Compound; Case; Functional; Remark; Reaction energy for dissociation at 0 K [eV]
the gas-phase dissociation ScH(NEtMe)2⁺ (rearranged) → ScH(NEtMe) + NEtMe⁺ (rearranged); -; ωB97M-V//ωB97X-D3(BJ); not checked against measurements; 1.83
gas-phase dissociation GeH3(SMe)⁺ → GeH3 + SMe⁺ (rearranged); -; ωB97M-V//ωB97X-D3(BJ); not checked against measurements; 2.27
gas-phase dissociation CrO2Et2⁻ → Cr(O)Et2⁻ + O; -; ωB97M-V//ωB97X-D3(BJ); "not checked against measurements; unsure, as CCSD(T) disagrees; the double hybrid and the other functionals disagree"; 5.87
gas-phase dissociation La(NH2)(NMe2)2⁻ → La(NH2)(NMe2) + NMe2⁻; -; ωB97M-V//ωB97X-D3(BJ); not checked against measurements; 3.24
gas-phase dissociation Zr(OMe)4(SMe2)⁻ → Zr(OMe)3(SMe2) + OCH3⁻; -; ωB97M-V//ωB97X-D3(BJ); "not checked against measurements; more diffuse functions might bind the anion more; the ion is at best metastable"; 2.68
gas-phase dissociation TaCl4(hfac)⁻ → TaCl4 + hfac⁻; hfac: hexafluoroacetylacetonato; ωB97M-V//ωB97X-D3(BJ); not checked against measurements; 3.48
gas-phase dissociation La(NH2)(OEt)2⁺ → La(NH2)(OEt)⁺ + OEt; -; ωB97M-V//ωB97X-D3(BJ); "not checked against measurements; a structure keeps a stray imaginary mode"; 1.91
gas-phase dissociation Hf(NH2)3(NMe2)⁺ → Hf(NH2)3 + NMe2⁺ (rearranged); -; ωB97M-V//ωB97X-D3(BJ); not checked against measurements; 2.62
gas-phase dissociation Mn(EtCp)(OH)⁻ → Mn(EtCp) + OH⁻; -; ωB97M-V//ωB97X-D3(BJ); "not checked against measurements; spin-contaminated"; 2.98
gas-phase dissociation BMe2(dmae)⁺ (in loosely held pieces) → BMe2⁺ + dmae; dmae: 2-dimethylaminoethoxo; ωB97M-V//ωB97X-D3(BJ); not checked against measurements; 4.18
gas-phase dissociation WO2(OtBu)2⁻ → WO(OtBu)2⁻ + O; -; ωB97M-V//ωB97X-D3(BJ); not checked against measurements; 7.18
gas-phase dissociation ScCl2(NEt2)⁺ → ScCl2⁺ + NEt2; -; ωB97M-V//ωB97X-D3(BJ); not checked against measurements; 3.16
the gas-phase dissociation CoCp(CO)(NCMe)⁺ → CoCp(CO) + MeCN⁺; NCMe: acetonitrile; ωB97M-V//ωB97X-D3(BJ); "not checked against measurements; the double hybrid and the other functionals disagree"; 6.73
the gas-phase dissociation SeCl(OtBu)⁻ → SeCl + OtBu⁻; -; ωB97M-V//ωB97X-D3(BJ); not checked against measurements; 2.25
unimolecular decomposition MgH(NiPr2)⁻ → NiPr2 + MgH⁻ in vacuum; -; ωB97M-V//ωB97X-D3(BJ); "not checked against measurements; the ion is at best metastable"; 2.22
the gas-phase dissociation Y(OH)(OEt)2⁺ → Y(OH)(OEt)⁺ + OEt; -; ωB97M-V//ωB97X-D3(BJ); "not checked against measurements; a structure keeps a stray imaginary mode"; 1.60
gas-phase dissociation Se(NH2)(NHtBu)⁻ → Se(NH2) + NHtBu⁻; -; ωB97M-V//ωB97X-D3(BJ); "not checked against measurements; the ion is at best metastable"; 1.22
the gas-phase dissociation V(NHMe)4⁺ → V(NHMe)3⁺ + NHMe; -; ωB97M-V//ωB97X-D3(BJ); not checked against measurements; 2.97
gas-phase dissociation InCl2(iPr-amd)⁻ → InCl2 + iPr-amd⁻; iPr-amd: N,N'-diisopropylacetamidinato; ωB97M-V//ωB97X-D3(BJ); not checked against measurements; 2.85
gas-phase dissociation Te(OiPr)2⁺ → Te(OiPr)⁺ + OiPr; -; ωB97M-V//ωB97X-D3(BJ); not checked against measurements; 2.86
gas-phase dissociation CoH(iPr-amd)⁺ → CoH + iPr-amd⁺ (rearranged); iPr-amd: N,N'-diisopropylacetamidinato; ωB97M-V//ωB97X-D3(BJ); "not checked against measurements; a ground state's spin is unsure"; 1.73
gas-phase dissociation SnCl3(dmae)⁺ (rearranged) → SnCl3 + dmae⁺ (rearranged); dmae: 2-dimethylaminoethoxo; ωB97M-V//ωB97X-D3(BJ); not checked against measurements; 0.15
gas-phase dissociation YH(NEtMe)2⁺ (rearranged) → YH(NEtMe) + NEtMe⁺ (rearranged); -; ωB97M-V//ωB97X-D3(BJ); not checked against measurements; 1.94
the gas-phase dissociation VEt3(OH)⁺ → VEt3 + OH⁺; -; ωB97M-V//ωB97X-D3(BJ); not checked against measurements; 10.33